DFT results

Calculations on C-doped AlSb (F-43m, 6.25% of Sb sites substituted, 1.1×10²¹ cm⁻³) (periodic impurity array (q = 0), undoped r2SCAN+rVV10 latt. params., w/o SOC) with LAK on r2SCAN geometries (remark: not checked against measurements) yield a dopant scattering strength for holes 0.22 eV from the band edge at scattering vector 0.72 Å⁻¹, as rms matrix element times cell volume of 140 eV Å³.

With HSE06 on r2SCAN geometries, we obtain for bulk AlP (F-43m) in which 3.12% of the phosphorus sites are occupied by carbon (impurity density 7.6×10²⁰ cm⁻³) (periodic neutral impurities, r2SCAN lattice of the undoped host, spin-orbit coupling neglected) (remark: not checked against measurements) a dopant scattering strength for holes 0.15 eV from the band edge at scattering vector 0.57 Å⁻¹, as rms matrix element times cell volume of 36 eV Å³.

Calculations on zinc-blende SiC (3C, F-43m) containing 7.6×10²⁰ Mg atoms/cm³ in place of 1.56% of the C atoms (without spin-orbit coupling, r2SCAN cell size and shape kept as before doping, periodically spaced neutral dopants, local point group 3m) with HSE06 on r2SCAN geometries (remark: not checked against measurements; another form is close in energy, and other methods may prefer it) yield a dopant scattering strength for holes 0.14 eV from the band edge at scattering vector 0.62 Å⁻¹, as rms matrix element times cell volume of 16 eV Å³.

With LAK on r2SCAN geometries, we obtain for bulk CdTe (F-43m) in which 6.25% of the tellurium sites are occupied by nitrogen (impurity density 9.0×10²⁰ cm⁻³) (periodic impurity array (q = 0), undoped r2SCAN+rVV10 latt. params., w/o SOC) (remark: not checked against measurements) a dopant scattering strength for holes 0.19 eV from the band edge at scattering vector 0.68 Å⁻¹, as rms matrix element times cell volume of 31 eV Å³.

Calculations on InAlP2 (P-4m2) with C on 3.12% of the P sites (6.8×10²⁰ cm⁻³) (ordered alloy, periodic array of neutral dopants, at the undoped r2SCAN lattice, no spin-orbit coupling) with r2SCAN (remark: not checked against measurements) yield a dopant scattering strength for holes 0.19 eV from the band edge at scattering vector 0.55 Å⁻¹, as rms matrix element times cell volume of 29 eV Å³.

Calculations on bulk GaAs (F-43m) in which 3.12% of the arsenic sites are occupied by tin (impurity density 6.9×10²⁰ cm⁻³) (periodic neutral impurities, r2SCAN lattice of the undoped host, spin-orbit coupling neglected) with LAK on r2SCAN geometries (remark: not checked against measurements) yield a dopant scattering strength for holes 0.27 eV from the band edge at scattering vector 0.55 Å⁻¹, as rms matrix element times cell volume of 160 eV Å³.